At the DFT-PBEsol level, tetragonal cesium rubidium magnesium arsenide CsRbMg2As2 in No. 99 shows a lowest optical phonon at the zone centre (negative if imaginary) of 63.35 cm⁻¹. According to DFT (LDA), monoclinic Ga5AsSb4 in No. 8 has a formation energy of -0.17 eV per atom.